formula & symmetry & system & method & remark & result \\
\hline
Ge & - & $\mathrm{B_{Ge}}$–$\mathrm{N_{Ge}}$, at the measured lattice, charge 0, C3v symmetry, local vibrational mode: the highest of 3, 2-fold degenerate & r²SCAN & - & harmonic frequency ω 616 cm-1; harmonic vibrational frequency (64-site supercell, single k-point) 629 cm-1; harmonic vibrational frequency with the defect's ¹¹B replaced by ¹⁰B 644 cm-1 \\
polar Pca2_1 HfO$_2$(001) slab between the (110) faces of two molybdenum electrodes shorted together & - & 8 cation planes thick, bcc Mo strained to fit the film, abrupt single-domain model, polarization counted from cubic fluorite, with 1/2 O added and 1/2 H added for each outermost cation at its top interface, polarized away from the top interface & LDA on r2SCAN+rVV10 geometries & the same calculation in HSE06 missed its lab check & electron SBH at the interface on the tail side of the polarization vector 1.56 eV; Φ$_n$ (P pointing toward the interface) 1.99 eV; hole Schottky barrier height with polarization pointing away from the interface 2.75 eV; depth of the valence-band maximum below the electrode Fermi level (P toward the interface) 2.32 eV \\
tetragonal Pt$_2$Si & I4/mmm, tetragonal & free-standing (001) nanofilm (thickness 3.08 nm), 21 atomic layers, both faces Si-terminated, 300 K, current along [010] & PBEsol + non-self-consistent spin-orbit coupling on rescaled r2SCAN geometries & not checked against measurements & ballistic conductance per unit width for a Fermi level shift of -0.2 eV 14.8 G₀/nm; ballistic conductance per unit width for a Fermi level shift of -0.1 eV 15.4 G₀/nm; ballistic conductance per unit width for a Fermi level shift of +0.1 eV 13.7 G₀/nm; ballistic conductance per unit width for a Fermi level shift of +0.2 eV 14.3 G₀/nm \\
α-cristobalite SiO$_2$(101) surface with 4.9 single silanol groups/nm² & - & reaction O-Zr(C5H5)(NMe2)2* + H2 → O-ZrH(C5H5)(NMe2)* + HNMe2 (co-reactant's ligand exchange; following O-H* + ZrCp(NMe2)3 → O-Zr(C5H5)(NMe2)2* + HNMe2; the grafted Zr is bonded to one O of the surface), 1.63 nm² cell & transition-state theory on HSE06-D3(BJ)//r2SCAN+rVV10 & r2SCAN+rVV10 missed its lab check on barriers & log10 of the barrier-crossing rate in s⁻¹ per vacant site from the gas phase at 100 °C and 1 Torr -8.5; log10 of the barrier-crossing rate in s⁻¹ per vacant site from the gas phase at 200 °C and 1 Torr -5.8; log10 of the barrier-crossing rate in s⁻¹ per vacant site from the gas phase at 300 °C and 1 Torr -4.0; log10 of the barrier-crossing rate in s⁻¹ per vacant site from the gas phase at 400 °C and 1 Torr -2.7 \\